First-principles data

[PET-OMAD-S (machine-learned potential)] NbAl5 (No. 167): bulk modulus K = 101 GPa
[HSE06 hybrid DFT] Nb2Ag (Fmmm): bulk modulus K = 147 GPa
[DFT (PBEsol)] Zr3In (Pmmm): bulk modulus K = 101 GPa
[MACE-MPA-0 (machine-learned potential)] TaNbAs4 (No. 8): bulk modulus K = 144 GPa
[DFT (PBEsol)] W3MoN4 (No. 6): bulk modulus K = 311 GPa
[DFT (PBEsol)] FrRbTiCl6 (F-43m): bulk modulus K = 12 GPa
[r2SCAN meta-GGA] Ta2CoIr3 (No. 166): bulk modulus K = 309 GPa
[HISS] Hf2WAl3 (No. 166): bulk modulus K = 161 GPa